First-principles data

We ran PBE+D3(BJ) on trigonal Mo$_{2}$Nb$_{2}$Se$_{6}$TeS [P3m1, no. 156] (remark: doubtful: the cell and its end members may not have kept one structure) and found that its ΔH$_{mix}$ relative to NbMoSe$_{3}$Te (P3m1) and NbMoSe$_{3}$S (P3m1) is 2.412 meV atom⁻¹.